First-principles data

| Compound | Space group | System | Theory | Remark | Bulk modulus [GPa] |
|---|---|---|---|---|---|
| Co4Pd3 | I4/mmm, tetragonal | - | EAM (force field) | - | 186 |
| Na2I3BrF2 | I4mm | - | GGA-PBEsol | - | 17 |
| rocksaline MgWN2 | - | - | r²SCAN | - | 279 |
| MnCo2Pd9 | P4/mmm, tetragonal | - | PET-OMat-S (machine-learned potential) | - | 150 |
| LiHfPd2 | Fm-3m, cubic | using the MgHfPd2 cell parameters | HSE06 | - | 92 |
| TaHfW2 | Fm-3m, cubic | - | WC | - | 224 |
| In3Al2N2As3 | R3m, rhombohedral | - | MACE-MPA-0 (machine-learned potential) | - | 76 |
| Ta3W6Mo2 | C2/m, monoclinic | - | GGA-PBEsol | - | 285 |
| Pd8Li | I4/mmm, tetragonal | using the Pd8Cu cell parameters | GGA-PBEsol | - | 178 |
| Mo2NbGe2 | P4/mbm, tetragonal | - | SevenNet-l3i5 (machine-learned potential) | - | 178 |
| Ge2SnC2 | C2/m, monoclinic | - | PET-OMAD-S (machine-learned potential) | doubtful: it relaxed to a cell whose proportions differ from the given one's by over 8% | 82 |
| SrAl6Zn4 | P-6m2 | - | r²SCAN | - | 71 |
| La2CI2 | P-3m1 | on the lattice of Y2CI2 | r2SCAN+D3(BJ) | - | 76 |
| chalcopyrite lithium indium disulfide | - | - | PET-OMat-S (machine-learned potential) | - | 37 |
| RbPrTe2 | R-3m, rhombohedral | - | SevenNet-0 (machine-learned potential) | - | 21 |
| CrRu6Sn | P4/mmm | - | PET-OMat-S (machine-learned potential) | - | 234 |
| Cd5HgSe3Te3 | P3m1 | - | Stillinger-Weber (force field) | - | 47 |
| AlGa3S4Cl4 | Cm, monoclinic | - | rVV10 | - | 24 |
| SrCu2S2 | I4/mmm, tetragonal | - | PBEsol+D3 | - | 86 |
| Pd3P2O8 | P-1 | - | r²SCAN | - | 55 |
| RbKZnTe | F-43m, cubic | using the RbKHgTe cell parameters | PET-MAD-S 1.6 (machine-learned potential) | - | 15 |
| CuV2Se4 | C2/m, monoclinic | - | PET-OMat-S (machine-learned potential) | - | 44 |
| Ca6CrSO7 | F-43m, cubic | - | GGA-PBEsol | - | 100 |
| La3Sn4Ge2 | C2/m, monoclinic | - | HSE06 | - | 60 |